Compound	Case	Method	Remark	Average distance between the defect C atom and 2 neighboring O atoms [angstrom]
α-quartz silica	vacancy on the oxygen sublattice paired with a substitutional carbon impurity at the silicon site, charge -2, C1 symmetry	HSE06 at r²SCAN's lattice	the structure may be metastable in r2SCAN	1.423